DFT results

compound	system	method	remark	result
Cl_O in amorphous In-Ga-Zn-O (In:Ga:Zn = 2:3:1)	O site coordinated by one Ga (1.86 Å), one Zn (2.05 Å) and two In (2.10, 2.30 Å) in the pristine host	r²SCAN	a learned potential made the glass; not checked against measurements; one site in one model	energy change on filling the oxygen vacancy from ½Cl2 (charge 0 before and +1 after, Fermi level at the conduction band edge, negative if favourable) -1.17 eV; energy change on filling the oxygen vacancy from ½Cl2 (charge +2 before and +1 after, Fermi level at the conduction band edge, negative if favourable) -0.08 eV
clean Si(001)-(2×1) surface	reaction Ge2H6(g) → Ge2H5* + H* (dissociative adsorption) at neighbouring atoms of two dimers in one row (bare Si and bare Si), in-plane supercell area 2.36 nm²	RPBE//r²SCAN+rVV10	r2SCAN+rVV10 missed its lab check on barriers	ΔE‡ (from the adsorbed state) 0.14 eV; apparent activation energy (TS relative to the separated reactants) 0.20 eV; activation energy of the reverse reaction 1.82 eV; overall barrier height, largest energy difference between any state and a later, higher one 0.20 eV